{"formula": "BeS2Zn", "sg": "No. 115", "case": "uniaxial strain ε = -1.2% along [001]", "xc": "DFT-PBEsol", "stiffness matrix element C13 [GPa]": 70.60, "stiffness matrix element C33 [GPa]": 131.7, "stiffness matrix element C44 [GPa]": 61.49, "strain energy per atom [meV atom⁻¹]": 0.727, "stress along the uniaxial loading direction (positive for tension) [GPa]": -1.014, "Hill-averaged Poisson ratio": 0.279}
{"formula": "MgSe2Zn", "sg": "No. 156", "xc": "DFT-PBEsol", "stiffness matrix element C13 [GPa]": 37.25, "stiffness matrix element C33 [GPa]": 96.54, "stiffness matrix element C44 [GPa]": 15.25, "Hill-averaged Poisson ratio": 0.346, "longitudinal sound speed in the polycrystalline material [km s⁻¹]": 4.355, "S-wave velocity of the polycrystalline material [km s⁻¹]": 2.114}
{"formula": "HfN2W", "sg": "No. 187", "xc": "DFT-PBEsol", "stiffness matrix element C13 [GPa]": 162.2, "stiffness matrix element C33 [GPa]": 647.2, "stiffness matrix element C44 [GPa]": 200.1, "ω_p ∥ c [eV]": 0.883, "directionally averaged resistivity–mean free path product [10⁻¹⁶ Ω m²]": 43.63, "ρλ product along [001] [10⁻¹⁶ Ω m²]": 156.4}
{"formula": "HfMoN2", "sg": "No. 187", "xc": "DFT-PBEsol", "stiffness matrix element C13 [GPa]": 227.2, "stiffness matrix element C33 [GPa]": 487.0, "stiffness matrix element C44 [GPa]": 121.0, "Drude plasma energy ħω_p averaged over directions [eV]": 3.996, "basal-plane Drude plasma energy ħω_p [eV]": 4.186, "ω_p ∥ c [eV]": 3.588}
{"formula": "AlGaInP3", "sg": "No. 156", "xc": "r2SCAN+D3(BJ)", "stiffness matrix element C13 [GPa]": 44.57, "stiffness matrix element C33 [GPa]": 170.3, "stiffness matrix element C44 [GPa]": 40.19, "Hill-averaged Poisson ratio": 0.269, "hardness (Vickers, empirical estimate) [GPa]": 6.928, "longitudinal sound speed in the polycrystalline material [km s⁻¹]": 6.148}
{"formula": "calcite-type indium borate", "sg": "No. 167", "xc": "DFT-PBEsol", "stiffness matrix element C13 [GPa]": 115.1, "stiffness matrix element C33 [GPa]": 188.9, "stiffness matrix element C44 [GPa]": 67.86, "Hill-averaged Poisson ratio": 0.311, "longitudinal sound speed in the polycrystalline material [km s⁻¹]": 6.930, "S-wave velocity of the polycrystalline material [km s⁻¹]": 3.627}
{"formula": "AgNiSn2", "sg": "P-3m1", "xc": "DFT-r2SCAN", "stiffness matrix element C13 [GPa]": 64.06, "stiffness matrix element C33 [GPa]": 135.5, "stiffness matrix element C44 [GPa]": 48.33, "Drude plasma energy ħω_p averaged over directions [eV]": 6.453, "basal-plane Drude plasma energy ħω_p [eV]": 7.143, "ω_p ∥ c [eV]": 4.783}
{"formula": "L10 PdZn", "sg": "No. 123", "xc": "DFT-PBEsol", "stiffness matrix element C13 [GPa]": 153.0, "stiffness matrix element C33 [GPa]": 188.7, "stiffness matrix element C44 [GPa]": 91.92, "Drude plasma energy ħω_p averaged over directions [eV]": 7.266, "basal-plane Drude plasma energy ħω_p [eV]": 6.224, "ω_p ∥ c [eV]": 8.996}
{"formula": "TiSiC2", "sg": "P-4m2", "xc": "DFT-PBEsol", "stiffness matrix element C13 [GPa]": 138.2, "stiffness matrix element C33 [GPa]": 300.4, "stiffness matrix element C44 [GPa]": 47.21, "Hill-averaged Poisson ratio": 0.363, "longitudinal sound speed in the polycrystalline material [km s⁻¹]": 8.627, "S-wave velocity of the polycrystalline material [km s⁻¹]": 4.005}
{"formula": "C2SiTa", "sg": "No. 166", "xc": "DFT-PBEsol", "stiffness matrix element C13 [GPa]": 128.5, "stiffness matrix element C33 [GPa]": 579.8, "stiffness matrix element C44 [GPa]": 137.8, "Drude plasma energy ħω_p averaged over directions [eV]": 5.841, "basal-plane Drude plasma energy ħω_p [eV]": 5.540, "ω_p ∥ c [eV]": 6.400}
{"formula": "AlRu", "sg": "No. 194", "case": "fixed AlCu cell", "xc": "DFT-PBEsol", "stiffness matrix element C13 [GPa]": 160.9, "stiffness matrix element C33 [GPa]": 398.2, "stiffness matrix element C44 [GPa]": 109.4, "Drude plasma energy ħω_p averaged over directions [eV]": 7.618, "basal-plane Drude plasma energy ħω_p [eV]": 5.391, "ω_p ∥ c [eV]": 10.77}
{"formula": "AlGaO3", "sg": "No. 160", "xc": "PBE+D3(BJ)", "stiffness matrix element C13 [GPa]": 79.64, "stiffness matrix element C33 [GPa]": 71.13, "stiffness matrix element C44 [GPa]": 47.45, "Hill-averaged Poisson ratio": 0.309}